Task: estimate the r2SCAN result for trigonal Ni4Ba9Na2O18 in P321.
Answer: magnetic moment 0.00 μB per atom

Q: What does r2SCAN give for hexagonal Zr3AlN5 in P-6m2?
A: The magnetic moment is 0.00 μB per atom.

Task: estimate the HSE06+D3 result for monoclinic NbRuO5 in P21/c.
Answer: magnetic moment 0.00 μB per atom

Q: What does r2SCAN give for rhombohedral IrAlO3 in R3m?
A: The magnetic moment is 0.00 μB per atom.

Q: What does r2SCAN give for tetragonal PtCo2Sb in I-4m2?
A: The magnetic moment is 0.78 μB per atom.

Q: What does r2SCAN give for tetragonal Nb5Ba2O9 in P4/mmm?
A: The magnetic moment is 0.00 μB per atom.

Task: estimate the r2SCAN+rVV10 result for tetragonal InMg3LaAs4 in P-42m.
Answer: magnetic moment 0.00 μB per atom

Task: estimate the r2SCAN result for TiW3Si2 in Fdd2.
Answer: magnetic moment 0.00 μB per atom

Task: estimate the r2SCAN result for Sr2Sc2O5 in P21/c.
Answer: magnetic moment 0.00 μB per atom

Task: estimate the r2SCAN+rVV10 result for monoclinic Tl4O4C in Pc.
Answer: magnetic moment 0.00 μB per atom

Task: estimate the r2SCAN result for orthorhombic ordered MoFeGe0.25Si0.75 in Pmn21.
Answer: magnetic moment 0.00 μB per atom

Task: estimate the r2SCAN result for orthorhombic TaRuAgO5 in Pbam.
Answer: magnetic moment 0.00 μB per atom

Q: What does r2SCAN give for triclinic Sc2LaN3 in P1?
A: The magnetic moment is 0.00 μB per atom.

Q: What does r2SCAN give for orthorhombic Hg2Cs2S3 in Amm2?
A: The magnetic moment is 0.00 μB per atom.

Q: What does r2SCAN give for tetragonal AuTa3Sr in P4/nmm?
A: The magnetic moment is 0.00 μB per atom.

Task: estimate the r2SCAN result for trigonal Y2Sr2O5 in P-3m1.
Answer: magnetic moment 0.00 μB per atom